| compound | system | method | remark | result |
|---|---|---|---|---|
| interstitial O near the interface of SiO2 on 4H-SiC(11-20) | 1.7 Å into the amorphous SiO2 from interface 1, bonded to 1 O + 1 Si at charge 0, bonded to 2 Si at charge -2, Fermi level at the VBM of 4H-SiC, against O2 molecules | DFT-HSE06 | one site in one model; its rebonding leaves an atom further out short of a bond; its depth differs with its charge; not checked against measurements | E_form(q = -1) 1.42 eV; E_form(q = -2) 3.25 eV |
| SiH3SiHSiH3 on the Si-terminated (112) surface of tetragonal WSi2 bearing 4.8 CH3 species per nm² | 1.24 nm² cell | rev-vdW-DF2 | this method missed its lab check on clean surfaces; the layer rearranges into a higher form than its reference, and a lower one may exist | formation energy referenced to gas-phase SiH4 and H2 0.22 eV; ΔΔE_ads vs. clean surface (positive = weaker binding) 1.35 eV |